Task: estimate the DFT-r2SCAN result for orthorhombic SnInHf<sub>4</sub> [Cmmm, #65].
Answer: states at the Fermi level 0.74 per eV per atom

Q: What does r2SCAN+rVV10 give for orthorhombic SnGe<sub>5</sub>Te<sub>7</sub> [Cmc2<sub>1</sub>, #36]?
A: The states at the Fermi level is 0.53 per eV per atom.

Task: estimate the DFT-r2SCAN result for tetragonal SnMgEr [I4/mmm, #139].
Answer: states at the Fermi level 0.31 per eV per atom

Q: What does DFT-r2SCAN give for hexagonal Zn<sub>3</sub>AuNi<sub>2</sub>Zr<sub>3</sub> [P-62m, #189]?
A: The states at the Fermi level is 0.57 per eV per atom.